Calculated properties

| Formula | Space group | Case | Functional | Electron effective mass m* [m_e] |
|---|---|---|---|---|
| ZrPt2Se6 | C2/m | +2.4% biaxial strain in the (001) plane, other dimensions held | r2SCAN+D3(BJ) | 0.67 |